Computed values

Within DFT-PBEsol, Zn₂Ta (Cmmm, #65) is found to have a V/N of 15 A^3/atom.